Computed values

FeNi9Zn2 (P4/mmm, No. 123), neutral vacant nickel site (site 1 of 4), 48 atoms/cell / DFT-PBEsol / density of states N(E) averaged over approximately E_F ± 0.4 eV: 1.067 states/eV per atom / spin polarisation near the Fermi level: -33.47 % / total spin magnetic moment of the cell: 24.48 Bohr magnetons / largest single-site spin moment (m_max): 2.710 Bohr magnetons